Within r2SCAN (on a learned potential's structure, coarse mesh), a Σ11(332) GB in copper is found to have a specific grain-boundary energy of 0.733 J/m^2.